Computed values

Task: estimate the PET-OMAD-S (machine-learned potential) result for Sn2C3Si3 (space group R3m).
Answer: lowest zone-center optical phonon frequency (negative if imaginary) 28.61 cm⁻¹

Task: estimate the r²SCAN+rVV10 result for the hafnium telluride HfTe2 (space group #164) (uniaxial strain ∥ [1-100]: -3%).
Answer: lowest zone-center optical phonon frequency (negative if imaginary) 95.05 cm⁻¹

Task: estimate the SevenNet-l3i5 (machine-learned potential) result for the barium calcium tin oxide BaCaSn2O6 (space group #123).
Answer: lowest zone-center optical phonon frequency (negative if imaginary) -127.2 cm⁻¹

Task: estimate the optB88-vdW result for PtS2Se2Sn (space group #10).
Answer: lowest zone-center optical phonon frequency (negative if imaginary) 92.35 cm⁻¹

Task: estimate the DFT (PBE) result for a 2D slab of GeSb2Se4.
Answer: lowest zone-center optical phonon frequency (negative if imaginary) 28.00 cm⁻¹

Q: What does PET-OMAD-S (machine-learned potential) give for CaCd2As2 (space group P-3m1) (on the lattice of CaCd2Sb2)?
A: The lowest zone-center optical phonon frequency (negative if imaginary) is 51.55 cm⁻¹.

Q: What does DFT (PBEsol) give for a 2D slab of SSeSn (ε_biax = +2.4% in plane)?
A: The lowest zone-center optical phonon frequency (negative if imaginary) is 131.5 cm⁻¹.

Task: estimate the DFT-LDA result for SnC7 (space group P-43m).
Answer: lowest zone-center optical phonon frequency (negative if imaginary) 311.3 cm⁻¹

Q: What does PET-OMat-S (machine-learned potential) give for wurtzite InSb (space group #186) ([0001]–[11-20] shear strain: +1.5%)?
A: The lowest zone-center optical phonon frequency (negative if imaginary) is 30.09 cm⁻¹.

Q: What does AM05 give for Al4P3As (space group P-4m2)?
A: The lowest zone-center optical phonon frequency (negative if imaginary) is 93.75 cm⁻¹.

Task: estimate the GFN1-xTB (tight binding) result for the titanium sulfide TiS2 (space group #164) (under biaxial strain of +1.5% in the (0001) plane, other dimensions fixed) (remark: doubtful: it relaxed to a cell whose proportions differ from the given one's by over 8%).
Answer: lowest zone-center optical phonon frequency (negative if imaginary) 212.0 cm⁻¹

Task: estimate the DFT (PBEsol) result for perovskite KZnF3 (space group Pm-3m) (-1% uniaxial strain along [001]).
Answer: lowest zone-center optical phonon frequency (negative if imaginary) 121.2 cm⁻¹, ⟨ε∞⟩ 2.405, n∞ (orientational average) 1.551 and birefringence (ne − no) -0.001
In the lab, unstrained KZnF3 (Pm-3m) shows a refractive index of 1.53 (at 589 nm). In the lab, unstrained KZnF3 (cubic perovskite, Pm-3m) shows an electronic permittivity of 2.34.

Q: What does PET-MAD-S 1.6+D3(BJ) (machine-learned potential) give for perovskite CdCsF3 (uniaxial strain ∥ [110]: +2%)?
A: The lowest zone-center optical phonon frequency (negative if imaginary) is 78.04 cm⁻¹.

Q: What does PET-OMat-S (machine-learned potential) give for the vanadium tantalum chromium carbide V2TaCrC4 (space group #12)?
A: The lowest zone-center optical phonon frequency (negative if imaginary) is -70.34 cm⁻¹.

Q: What does DFT (PBEsol) give for MgHgS2 (space group P-4m2)?
A: The lowest zone-center optical phonon frequency (negative if imaginary) is 52.91 cm⁻¹.

Task: estimate the PET-OMAD-S (machine-learned potential) result for ordered Si0.5Ge0.5 (space group #156) ((0001) in-plane biaxial strain of +0.75%).
Answer: lowest zone-center optical phonon frequency (negative if imaginary) 67.67 cm⁻¹

Q: What does DFT (PBEsol) give for AsBaCdF (space group #129)?
A: The lowest zone-center optical phonon frequency (negative if imaginary) is 58.51 cm⁻¹.

Q: What does DFT (PBE) give for NbAlN2 (space group P-3m1) (+1.2% biaxial strain in the (0001) plane)?
A: The lowest zone-center optical phonon frequency (negative if imaginary) is 194.5 cm⁻¹.

Task: estimate the GFN1-xTB (tight binding) result for 2H-Se2W (pressure: 1.5 GPa).
Answer: lowest zone-center optical phonon frequency (negative if imaginary) 27.04 cm⁻¹

Q: What does PBE+D3(BJ) give for BaBiFS2 (space group #129)?
A: The lowest zone-center optical phonon frequency (negative if imaginary) is -95.97 cm⁻¹.

Task: estimate the rigid-ion Morse (force field) result for BaFe2TiO6 (space group P4/mmm).
Answer: lowest zone-center optical phonon frequency (negative if imaginary) -257.6 cm⁻¹

Q: What does r2SCAN meta-GGA give for intermetallic NaCu2 (space group #227)?
A: The lowest zone-center optical phonon frequency (negative if imaginary) is 125.5 cm⁻¹.

Task: estimate the DFT (PBEsol) result for the yttrium barium niobium oxide YBa2NbO6 (space group #123).
Answer: lowest zone-center optical phonon frequency (negative if imaginary) -287.4 cm⁻¹

Q: What does MACE-MPA-0 (machine-learned potential) give for AsCoIrP (space group #25)?
A: The lowest zone-center optical phonon frequency (negative if imaginary) is -120.6 cm⁻¹.

Task: estimate the DFT (PBE) result for Ge3Si (space group P-4m2) (+1.5% uniaxial strain along [100], other dimensions held).
Answer: lowest zone-center optical phonon frequency (negative if imaginary) 87.00 cm⁻¹

Task: estimate the DFT (PBEsol) result for GeO8SiSn2 (space group #65).
Answer: lowest zone-center optical phonon frequency (negative if imaginary) 120.5 cm⁻¹, ⟨ε∞⟩ 4.358 and n∞ (orientational average) 2.088

Task: estimate the DFT (PBE) result for HfO6Si2 (space group #21).
Answer: lowest zone-center optical phonon frequency (negative if imaginary) -57.63 cm⁻¹ and ⟨ε∞⟩ 2.489

Q: What does DFT-LDA give for AsBrCuMg (space group #123)?
A: The lowest zone-center optical phonon frequency (negative if imaginary) is 31.69 cm⁻¹.

Task: estimate the PW91 result for KLiTe2 (space group P63/mmc) (at 3 GPa).
Answer: lowest zone-center optical phonon frequency (negative if imaginary) -39.23 cm⁻¹

Task: estimate the SevenNet-0 (machine-learned potential) result for Co3GeSi2Ti3 (space group #174).
Answer: lowest zone-center optical phonon frequency (negative if imaginary) 91.57 cm⁻¹

Q: What does MACE-MPA-0 (machine-learned potential) give for ordered Cd0.25Zn0.75O (space group #160)?
A: The lowest zone-center optical phonon frequency (negative if imaginary) is 45.19 cm⁻¹.

Task: estimate the DFT-LDA result for fluorite-type CoSi2 (space group #225) ((110) in-plane biaxial strain of -0.8%).
Answer: lowest zone-center optical phonon frequency (negative if imaginary) 344.6 cm⁻¹